First-principles data

WC predicts that orthorhombic ordered CaCd0.5Zn0.5SeS (Pmm2) (1:1 superlattice) (remark: doubtful: it includes the strain energy of another functional's geometry) has an E_form of -1.18 eV/atom.
LDA gives monoclinic KTiO3 (C2/m) (remark: doubtful: it includes the strain energy of another functional's geometry) an E_form of -2.62 eV/atom.
PBEsol predicts that orthorhombic ordered Zr0.5Ti0.5Si0.5Ge0.5 (Pmm2) (2:2 superlattice) has an E_form of -0.59 eV/atom.
PBEsol gives CoNi3S4 (P-43m) a density of states within about 0.4 eV of the Fermi energy of 0.818 states/eV per atom, a DOS spin polarization near E_F of 8.33 %, a maximum atom-resolved spin moment of 0.892 μ_B, a magnetocrystalline anisotropy per atom (positive favours an easy axis over an easy plane) of 0.000 meV per atom, a MAE density (easy axis if positive) of 0.000 MJ/m³ and an orbital moment m_orb of the most strongly magnetic element of 0.003 μ_B.
LDA predicts that orthorhombic NiGe2 (Pnnm) has a density of states within about 0.4 eV of the Fermi energy of 0.394 states/eV per atom.
PET-OMAD-S (machine-learned potential) gives monoclinic ordered Ba0.5Ca0.5S0.5Te0.5 (P21/m) a volume per atom of 31.2 Å³ per atom.
r2SCAN predicts that hexagonal ScTe (P63/mmc) has an E_form of -1.34 eV/atom.
r2SCAN gives cubic ordered RuSi0.5Ge0.5 (Fm-3m) (1:1 superlattice) a density ρ of 9.659 g cm⁻³, an average nearest-neighbour interatomic distance of 2.567 Å, an a of 5.927 Å, an average distance from Si to its 8 nearest neighbors of 2.567 Å and an average distance from Ge to its 8 nearest neighbors of 2.567 Å.
HSE06 gives Sc2SeSF2 (P21/m) (2 + 2 superlattice) a volume per atom of 14.4 Å³ per atom.
r²SCAN+D3(BJ)-ATM gives rhombohedral Y5C (R-3m) a density of states within about 0.4 eV of the Fermi energy of 1.150 states/eV per atom.
r²SCAN-L gives YLu (P-6m2) (1 + 1 superlattice) (remark: doubtful: it includes the strain energy of another functional's geometry) an E_form of 0.01 eV/atom.
PBEsol predicts that trigonal ordered Ta0.5Nb0.5CrC (P3m1) has a density of states within about 0.4 eV of the Fermi energy of 0.504 states/eV per atom.
HSE06 predicts that cubic Ga2RuIr (Fm-3m) (remark: doubtful: it includes the strain energy of another functional's geometry) has an E_form of -0.61 eV/atom.
PBEsol+DMFT gives trigonal Ni2TeSe3S3 (P31m) (1:1 superlattice) a max. long-lived d moment (PM state) of 0.161 μ_B, a largest unscreened (instantaneous) d-shell local moment of 1.106 μ_B and a ratio of the quasiparticle effective mass to the band mass of 1.184.
MS-PBEl gives hexagonal LuScSe2 (P-6m2) (2:2 superlattice) a density of states within about 0.4 eV of the Fermi energy of 0.418 states/eV per atom.
PBEsol gives trigonal ordered Cs0.5Rb0.5BrCl2 (P-3m1) (3:3 superlattice) an orientationally averaged effective hole mass (harmonic average) of 2.196 m_0.